First-principles data

With PBE, we obtain for Pt₁₀AuAlP₂ in Pmmm (under biaxial strain of +1.5% in the (001) plane) (remark: doubtful) a density of states within about 0.4 eV of the Fermi level of 0.448 states/eV per atom. Calculations on SrCeNiO4 in I4mm with rVV10 yield a net moment of 0.2 μB/atom. Calculations on hexagonal titanium diboride with PBE (remark: without LO-TO splitting) yield a top optical phonon of 884 cm-1. Calculations on AgO₄I in I4̄2m (under biaxial strain of +2% in the (001) plane) with GW (G₀W₀@PBE) yield a computed band gap of 1.8 eV. Measurements on unstrained AgO4I (I41/a) find a band gap of 1.69 eV (direct). Calculations on ZnF₂ (zinc fluoride) in Pbcn with PBE yield a computed smallest direct gap of 3.526 eV. When ZnF2 (P42/mnm) is measured, the band gap is 7.0 eV. Calculations on Ag2PdSn in P4/nmm with PET-OMat-S (machine-learned potential) yield a lowest optical phonon at the zone centre (negative if imaginary) of 51.39 cm⁻¹. With PBE, we obtain for LuCo9Si4 in I4/mcm a largest spin moment on one atom of 0.940 μB. Calculations on AlBN₂ in R3m with HSE03 yield a computed band gap of 4.2 eV. Calculations on LiBiO₂ in R3̄m with LDA yield a computed band gap of 1.1 eV. With PBEsol, we obtain for ordered Ge₀.₅Si₀.₅O₂ in P2₁ a density of 2.923 g/cm³, a mean distance to the nearest neighbour of 1.639 Å, a lattice constant a of 4.979 Å, a lattice constant b of 8.457 Å, a lattice constant c of 5.094 Å and a β of the conventional cell of 119.3 °. Calculations on Ag₄Cu₃Al in Pmm2 with r2SCAN yield a density of states within about 0.2 eV of the Fermi level of 0.271 states/eV per atom. With PBEsol, we obtain for Cu₄In₃Sn in Pmm2 (-2% uniaxial deformation along [100]) a volume of 17 Å³/atom. Calculations on Cs₂MgH₂F₂ in I4/mmm with GW (G₀W₀@PBEsol) yield a computed smallest direct gap of 6.234 eV. With r2SCAN+D3(BJ), we obtain for GeAl₂Te₄ in R3̄m an energy of formation of -0.1 eV/atom. Calculations on Cu2AlGaO4 in P-3m1 with PBEsol yield a volume of 10 Å³/atom. With MACE-MPA-0 (machine-learned potential), we obtain for CuNi₂TeO₆ in R3 a lowest optical phonon at the zone centre (negative if imaginary) of 113.7 cm⁻¹.